We ran GFN1-xTB (tight binding) on AlB4N5 (R3m) and found that its elastic stiffness coefficient c33 is 652.4 GPa, its elastic stiffness coefficient c44 is 172.2 GPa, its isotropic Poisson ratio (VRH) is 0.209, its H_V (empirical estimate) is 31.86 GPa, its longitudinal wave velocity of the polycrystalline aggregate is 13.07 km/s and its polycrystalline shear wave velocity is 7.927 km/s.

We ran PET-OMAD-S+D3(BJ) (machine-learned potential) on ordered InSe0.5S0.5 (R3m) (+0.75% (0001) biaxial strain) (remark: without LO-TO splitting) and found that its highest phonon wavenumber at q = 0 (without LO–TO splitting) is 264 1/cm.

We ran DFT-PBEsol on MoIr (P-6m2) and found that its ΔH_f is -0.2 eV per atom.

When alpha-Ga2O3 (R-3c) (-1.5% biaxial strain in the (11-20) plane, other dimensions held) is calculated with HSE06@PBE, the theoretical band gap is 4.3 eV. Experimentally, unstrained Ga2O3 (α, corundum, R-3c) has a band gap of 5.1 eV.

We ran DFT-PBE on V2TaNbO8 (Immm) and found that its magnetic moment per atom is 0.3 μB per atom.

We ran MACE-MPA-0 (machine-learned potential) on AgSbSeTe (P3m1) (+1% (0001) biaxial strain) and found that its elastic strain energy is 1.159 meV per atom and its mean biaxial stress (tension positive) is 0.683 GPa.

When Nb3Mo3PtAl (R3) is calculated with SevenNet-l3i5 (machine-learned potential), the elastic stiffness coefficient c44 is 85.50 GPa, the isotropic Poisson ratio (VRH) is 0.346, the longitudinal wave velocity of the polycrystalline aggregate is 5.521 km/s, the polycrystalline shear wave velocity is 2.676 km/s and the θ_D from the mean sound velocity is 350.9 K.

When ZrMoCN (P3m1) is calculated with DFT-PBEsol, the ΔH_f is -0.5 eV per atom.

When ordered NaCl0.6Br0.4 (Immm) (fixed Ag5Cl3Br2 cell) is calculated with DFT-PBEsol, the hole effective mass (harmonic mean over directions) is 1.144 mₑ.

When ordered Ge0.5Si0.5O2 (Cmmm) (under uniaxial strain of -2% in the [001] direction) is calculated with rigid-ion Morse (force field), the lowest optical phonon frequency at Γ (imaginary shown as negative) is 237.5 1/cm.

We ran DFT (LDA) on SiTi (Fm-3m) and found that its theoretical band gap is 0.0 eV. Measurements on SiTi (Pnma) find a band gap of 0 eV (metallic, no gap).

We ran DFT-PBEsol on chalcopyrite copper gallium telluride and found that its ΔH_f is -0.3 eV per atom. Measurements on CuGaTe2 (I-42d) find a formation enthalpy of -168.2 kJ/mol.

We ran DFT-PBEsol on Ga3As2Sb (I-4m2) and found that its VRH shear modulus G is 36.97 GPa, its E_VRH is 92.34 GPa, its elastic stiffness coefficient c11 is 117.0 GPa, its elastic stiffness coefficient c12 is 23.54 GPa, its elastic stiffness coefficient c13 is 43.76 GPa and its elastic stiffness coefficient c33 is 95.34 GPa.

We ran SCAN on TiOF (R-3m) (-0.5% biaxial strain in the (0001) plane) and found that its density of states N(E) averaged over approximately E_F ± 0.2 eV is 0.631 states/eV per atom, its spin polarization P close to the Fermi level is 100 % and its maximum local spin moment is 0.955 Bohr magnetons.

We ran PBE0@PBE on KLaTe2 (R-3m) (-3% uniaxial strain along [1-100], other dimensions held) and found that its theoretical direct band gap is 3.316 eV.

We ran DFT-PBEsol on Y2Mn2O7 (Fd-3m) (AFM, alternating (001) planes) and found that its maximum local spin moment is 2.699 Bohr magnetons and its total energy relative to the ferromagnetically initialized calculation is -3.73 meV per Mn atom.